Calculated properties

Cu3TiO4 (space group C2/m), (10-1) surface | r²SCAN | ΔE_ads(H2O) with the XC functional of this run -0.61 eV
triclinic CsK2SnBS5 (space group #2), (1 0 -1) slab | r2SCAN+rVV10 | ΔE_ads(H2O) with the XC functional of this run -0.68 eV
triclinic Zr5Sn4O15 (zirconium tin oxide) (space group #2), (0 0 1) slab | r²SCAN | ΔE_ads(H2O) with the XC functional of this run -0.47 eV
monoclinic ScTi3Sn7SbO16 (space group #10), (1 0 1) slab | r²SCAN | ΔE_ads(H2O) with the XC functional of this run -0.46 eV